Simulation summary

Formula; Space group; Functional; Result
Sr4PtAu; P4/mmm; r2SCAN; "interband ε2 at 0.5 eV 16; interband ε2 at 0.75 eV 22; interband ε2 at 1 eV 23; interband ε2 at 1.25 eV 23; interband ε2 at 1.5 eV 25; interband ε2 at 2 eV 12"
CsSmMnBr6; P312; r2SCAN+U+rVV10; "VB effective density of states at 300 K 3.8e+20 cm^-3; energy separation to the next valence band of the same spin 0.00 eV; E_VBM − E_VBM(opposite spin) 0.62 eV"
In2PaI4Cl2; C2/m; r2SCAN+rVV10; μ_0M_s 0.034 T
Cs3AlTe3; P21/c; r2SCAN+rVV10; "hole effective mass mh* at 3° from [001] 3.3 mₑ; hole effective mass along [010] 12 mₑ; hole effective mass mh* at 3° from the (100) normal 12 mₑ"
WMo5Rh6; Cmmm; r2SCAN; "absorption cross section per unit volume of a small sphere in water from 400 to 700 nm 7.2 μm²/μm³; absorption cross section per unit volume of a small sphere in water from 700 to 1350 nm 2.9 μm²/μm³"
MnAuGa; Immm; r2SCAN; "average Bader charge of Mn 0.84 e; average Bader charge of Au -1.04 e; average Bader charge of Ga 0.20 e"
C24H30O18P6Tb2; P-1; r2SCAN+rVV10; "Tb 5d PDOS per atom integrated over occupied states 1.1; occupied Tb 5d band centre relative to the VBM -4.33 eV; H 1s PDOS per atom integrated over occupied states 0.6; occupied H 1s band centre relative to the VBM -5.74 eV; C 2p PDOS per atom integrated over occupied states 3.0; occupied C 2p band centre relative to the VBM -4.46 eV"
AgPbScF6; P-31c; HSE06; "theoretical minimum direct band gap 5.27 eV; theoretical energy gap including spin-orbit interaction 4.82 eV; theoretical lowest direct energy gap with spin–orbit effects 4.92 eV"
C22H24N2NiO8; P-1; r2SCAN+rVV10; "electron density-of-states effective mass 2.8 mₑ; Nc at 300 K 1.2e+20 cm^-3; spacing of the two lowest conduction bands in the spin channel of the CBM 0.13 eV; ΔE from CBM to opposite-spin CBM 0.02 eV; mh 36 mₑ; density-of-states mass md* for holes 9.2 mₑ"
MnPt7Sb2; I4/mmm; r2SCAN; "Fermi-level DOS projected onto Mn 3d orbitals (per eV per Mn atom) 0.26; Fermi-level DOS projected onto Pt 5d orbitals (per eV per Pt atom) 0.36; Fermi-level DOS projected onto Sb 5s orbitals (per eV per Sb atom) 0.062; Fermi-level DOS projected onto Sb 5p orbitals (per eV per Sb atom) 0.36"
BaLaAgO3; P21/m; r2SCAN shifted to the HSE06 gap; "n(0) 2.01; high-frequency dielectric constant 4.03; refractive index n (λ = 589 nm) 2.07; long-wavelength birefringence 0.047; birefringence at 589 nm 0.062; Abbe number 20"
Ca2La; Cmcm; r2SCAN; local magnetic moment on La 0.41 μB
SrPdSnGe2; I4mm; r2SCAN; "size of the Pd NMR quadrupolar coupling CQ 13.6 MHz; highest NQR transition frequency for Pd 4.07 MHz; EFG tensor eigenvalue Vzz for Sn -7.74 ×10²¹ V/m²; EFG asymmetry parameter η at the Sn site 0.00; EFG tensor eigenvalue Vzz for Ge 9.24 ×10²¹ V/m²; EFG asymmetry parameter η at the Ge site 0.20"
Cs5Se2I; I4/mcm; r2SCAN+rVV10; "shortest Cs–Se bond length 3.42 Å; shortest Cs–I bond length 3.76 Å"
Cu2NiSe2; Ibam; r2SCAN; total magnetic moment per atom 0.00 Bohr magnetons per atom
Tl3BiPa2O9; P-3m1; r2SCAN; ΔHf -2.26 eV per atom